## Dy3 Ru3 Th1 (R3m)
DFT-r2SCAN results
average volume per atom: 22.1 Å³/atom